Calculations on a Sn atom (bonded to 4 F) of intact adsorbed SnF4 on adsorbate-free Cu (111) facet (coverage 1.14 per nm²) with r²SCAN+rVV10 (remark: partly dissociated, with a bond stretched by over 18%) yield a shortest bond length Sn-F of 2.10 Å, a longest bond length Sn-F of 2.22 Å and a height above the adsorbate-free surface's top heavy atom of 3.0 Å.